formula & symmetry & case & theory & remark & result \\
\hline
β-Si$_3$N$_4$(0001) with 6.0 NH$_2$/nm² and 6.0 NH/nm² & - & band of the rock of NH2 bonded to Si (2 modes per cell) at the reacting site before the step N-H* + Si(nPr)Cl3 → N-Si(nPr)Cl2* + HCl, 1.5 nm² per periodic cell & r2SCAN+rVV10 & not checked against measurements; less sure, as it couples to atoms that were held & out-of-plane IR intensity per cell 0.3 km/mol \\
He–Mn pair (neutral atoms, isolated) & - & lowest state found, head-on (180° c.m. scattering), c.m. energies & scalar-relativistic r2SCAN & not checked against measurements & distance of closest approach r$_0$ at E = 1 eV 1.784 Å; distance of closest approach r$_0$ at E = 3 eV 1.371 Å; distance of closest approach r$_0$ at E = 10 eV 1.050 Å; distance of closest approach r$_0$ at E = 30 eV 0.793 Å; distance of closest approach r$_0$ at E = 100 eV 0.540 Å; distance of closest approach r$_0$ at E = 300 eV 0.3653 Å \\
aqueous Si(OH)-O at a corner of the cube Si8O12, whose other corners bear H & - & unreacted, with the bond to be attacked shown as a dash & B3LYP-D4/C-PCM & - & d(Si–O) for the bond to the leaving group 1.622 Å \\
amorphous SiO2 with 4.1 OH per nm² & - & reaction O-H* + O-SiH2(NEt2)* → (O)2SiH2* + HNEt2 (later ligand exchange; following O-H* + SiH2(NEt2)2 → O-SiH2(NEt2)* + HNEt2; the grafted Si is bonded to one O of the surface), 1.45 nm² cell & r2SCAN+rVV10 & not checked against measurements; may be largely strain; one patch of a glass that a learned potential made & ΔE$_{rxn}$ (separated products) 0.17 eV; ΔE$_{rxn}$ (adsorbed products, before desorption) -0.39 eV; E$_{des}$ (product) 0.56 eV \\
amorphous In-Ga-Zn-O (In:Ga:Zn = 1:1:4) & - & O atom (bonded to 2 Ga and 1 Zn; 2.97 Å from the defect) at an O vacancy holding one H (charge -1; as H on metal; the missing O was bonded to 2 Ga and 1 Zn; nearest metals Ga at 1.8 Å, Zn at 1.9 Å, Ga at 2.7 Å, Ga at 3.1 Å and Ga at 3.4 Å) & r²SCAN & such values missed their lab check; a learned potential made the glass; it may ionize in a larger cell; metals trap two of the electrons, and in HSE06 such forms are almost never as stable as charge +1 & ¹⁷O quadrupolar coupling constant C_Q 4.88 MHz; quadrupole asymmetry parameter η 0.63 \\
(001) surface of CuCl$_2$ & - & reaction Cu(OCH3)* + Cl* + CH3OH(g) → Cu(OCH3)2* + HCl(g) at a top Cu atom (originally bonded to 4 Cl), 1.67 nm² slab cell & RPBE//r2SCAN+rVV10 & not checked against measurements; a lower magnetic state may exist; a state may be metastable; its electronic state is in doubt & reaction energy of the ligand's uptake 0.44 eV \\
bare Cu(111) surface & - & band of the C-C stretch of CH bonded to two C (mixed with the C-C stretch of CH bonded to two C and Cu; the 2nd highest in wavenumber of 3 such; one mode per cell) at the reacting site after the step aniline → NHPh* + H* (aniline dissociates at a bond to H), 0.9 nm² per periodic cell & r2SCAN+rVV10 & not checked against measurements; the product may have lower forms & out-of-plane IR intensity per cell 0.1 km/mol \\
amorphous indium zinc oxide with an atomic In:Zn ratio of 2:1 & - & O atom (bonded to 3 In at 2.05 to 2.13 Å), quenched structure 1, no defects & r2SCAN with semicore states & such values missed their lab check; a learned potential made the glass & ¹⁷O quadrupolar coupling constant C_Q 5.51 MHz \\
monoclinic HfO$_2$ & - & Sn interstitial migration, path: the lowest for long-range travel within one plane, charge +4 & HSE & a rival form or path lies close; not checked against measurements & lowest principal value of the elastic dipole difference, saddle point minus orientation-averaged ground state (positive = expansive) 1.4 eV; intermediate principal value of the saddle-point elastic dipole tensor relative to the orientation-averaged ground state (positive = expansive) 11.2 eV; largest principal value of the saddle-point elastic dipole tensor relative to the orientationally averaged ground-state dipole tensor (positive for lattice expansion) 20.1 eV \\
Ar–Mo pair (neutral atoms, isolated) & - & lowest electronic state found, relative to the separated-atom limit & scalar-relativistic Hartree-Fock & not checked against measurements & interaction energy at a separation of 3.25 Å 0.188 eV; interaction energy at a separation of 3.5 Å 0.113 eV \\
Pb adatom on a free-standing h-BN monolayer with a 21.8° 5-7 grain boundary with B-B bonds & - & - & rev-vdW-DF2 on r2SCAN+rVV10 geometries & not checked against measurements; assumes that the spin changes freely & E$_b$(top→bottom) through the sheet, referenced to the landing site 6.93 eV; permeation barrier through the sheet from the lower side, relative to the adsorption site where the atom lands 6.89 eV \\
gas-phase reaction SiI3OC(CH3)(CHC(CH3)(O)) → CH3C(O)CHCCH2 + SiI3OH & - & - & CCSD(T)//PBE0-D3(BJ) & the same calculation in ωB97M-V missed its lab check on main-group barriers & ΔH‡_298 (single step) 305.3 kJ mol⁻¹ \\
the sublimation 2 WOCl4(s) → W2Cl8O2(g) & - & chain structure, space group I4, 1 formula unit per primitive cell & rev-vdW-DF2 & this method missed its lab check on differences between like compounds; this functional's sublimation energies depend on the pseudopotentials & sublimation energy at 0 K without ZPE 181.9 kJ mol⁻¹; Δ$_{sub}$H at 298 K 176.9 kJ mol⁻¹ \\
adsorbed CH$_3$CH(CH)NC(CH$_3$)N on Co(0001) & - & - & RPBE//rev-vdW-DF2 & the same calculation in rev-vdW-DF2 missed its lab check & formation energy relative to CH$_4$(g), NH$_3$(g) and H$_2$(g) 7.32 eV \\
gas-phase reaction Hf(CH3)2Cp2 + SiH(OSiH3)3 → HfH(CH3)Cp2 + Si(CH3)(OSiH3)3 & - & second reactant: a molecular model of a hydride; surface modeled: silica & transition-state theory with Eckart tunneling on ωB97M-V//ωB97X-D3(BJ) & not checked against measurements & decadic logarithm of the fraction of reactive collisions in the infinite-pressure limit at 100 °C -17.7; decadic logarithm of the fraction of reactive collisions in the infinite-pressure limit at 200 °C -15.7; decadic logarithm of the fraction of reactive collisions in the infinite-pressure limit at 300 °C -14.4; decadic logarithm of the fraction of reactive collisions in the infinite-pressure limit at 400 °C -13.4 \\
zinc-blende ZnS & F-43m & Sn on Zn's site, net spin 1 μB at charge +1 and 0 μB at charge 0 & HISS + one-dimensional multiphonon theory with HSE06 coupling & other routes probably dominate; such values missed their lab check badly, and real capture can be far faster & σ$_n$ (direct multiphonon, 300 K, q = +1) 2.3e-20 cm² \\
tetragonal (P42/nmc) ZrO$_2$ co-doped with 6.25 at.% Y and 6.25 at.% Nb (cation basis) & - & no applied stress, one SQS realization with cell contents Zr$_{28}$Y$_2$Nb$_2$O$_{64}$ & GGA-PBEsol & not checked against measurements & average high-frequency dielectric constant ε$_∞$ 5.59 \\
AlCl3 adsorbed on fluorinated monoclinic ZrO2(001), with 7.5 bridging F per nm² & - & coverage 0.93 per nm², intact & ωB97M-V//r2SCAN+rVV10 & not checked against measurements & adsorption energy using one-half the total energy of free Al$_2$Cl$_6$ as the zero -1.70 eV \\
Lu-doped wurtzite AlN with Lu on 16.7% of cation sites & - & uniform switching path through layered-hexagonal, (0001) film, ε$_{biax}$ = +2%, one quasirandom Al$_{40}$Lu$_8$N$_{48}$ cell & GGA-PBEsol & the same calculation in r2SCAN+rVV10 missed its lab check; real films switch at far lower fields & intrinsic coercive field from the maximum slope of the switching path, forward 21.4 MV/cm; E$_c$,int from the path's maximum slope, backward direction 21.5 MV/cm \\
La-doped wurtzite GaN with La on 41.7% of cation sites & - & no applied stress, one SQS realization with cell contents Ga$_{28}$La$_{20}$N$_{48}$ & HSE06 on r2SCAN+rVV10 geometries & this method missed its lab check & calculated E$_{gap}$ (counting any defect levels) 2.0 eV \\
amorphous In-Ga-Zn-O (In:Ga:Zn = 4:2:3) & - & O atom (bonded to 1 In and 3 Zn; 2.43 Å from the defect) at an O vacancy holding one H (charge +1; as H on metal; the missing O was bonded to 3 In; nearest metals In at 2.0 Å, In at 2.5 Å, Zn at 2.8 Å, In at 2.9 Å and In at 3.3 Å) & r²SCAN & not checked against measurements; a learned potential made the glass; without the cell's charged background, about 0.2 eV higher per unit of positive charge; with the core hole its sign may differ & initial-state ΔBE(O 1s) vs. the O mean in the defect-free film 0.40 eV; O 1s binding energy shift in the initial-state approximation, relative to the same atom without the defect -0.12 eV \\
ScRuGe & P-62m, no. 189 & structure optimized with r2SCAN & PBEsol + Boltzmann transport with a constant mean free path & not checked against measurements & three-axis average of the transverse orbital MR at a field-mean free path product of 100 T nm 0.84 %; three-axis average of the transverse orbital MR at a field-mean free path product of 1000 T nm 41 %; orbital Δρ/ρ (B ∥ I, three-axis average, Bℓ = 100 T nm) 0.49 %; orbital Δρ/ρ (B ∥ I, three-axis average, Bℓ = 1000 T nm) 21 % \\
splitting of surface-bound Al(C$_2$H$_5$)(acac) into Al(C$_2$H$_5$) and acac adsorbates on the CoAl(110) surface terminated by aluminum and cobalt & - & acac: acetylacetonate & harmonic transition-state theory on r2SCAN+rVV10//rev-vdW-DF2 & the same calculation in rev-vdW-DF2 missed its lab check on barriers; the saddle has no imaginary mode on a rigid slab; DFT didn't follow the whole path; the slab's lower magnetic state isn't used & log10 of the reverse rate coefficient in s⁻¹ per surface site at 300 °C, for unit coverages of the reacting species 8.9 \\
the gas-phase dissociative electron attachment e⁻ + SiCl2(NH3) → SiCl(NH3) + Cl⁻ & - & - & r2SCAN-D4//ωB97X-D3(BJ) & not checked against measurements & thermochemical threshold E$_{th}$(0 K) 0.82 eV \\